compound & symmetry & system & method & remark & result \\
\hline
Ti (titanium) & P6_3/mmc & Hf diffusion via vacancies, substitutional on the Ti site, paired with V_Ti & RPBE on r2SCAN geometries & the same calculation in r2SCAN missed its lab check on differences between solutes; a structure wasn't relaxed in its final electronic state & activation energy of diffusion with equilibrium vacancies 2.54 eV; activation energy of diffusion at a fixed vacancy concentration 0.46 eV \\
cubic yttrium(III) oxide & - & Ca–Hf defect pair (Ca_Y–Hf_Y), charge -1, spin 1/2, on the Y site with 6 O at a mean 2.28 Å and the Y site with 6 O at a mean 2.28 Å, about C1 symmetry, nucleus: Y with 6 O at 2.24 to 2.38 Å, 3.8 Å from the atom with the most spin & hybrid DFT (HSE06) & hardly checked against measurements for such a metal; the orbital term is left out, and may be large; the isotropic part lacks core polarization & principal ⁸⁹Y hyperfine value (smallest in size) -25.2 MHz; principal ⁸⁹Y hyperfine value (middle in size) -26.5 MHz; principal ⁸⁹Y hyperfine value (largest in size) -35.2 MHz \\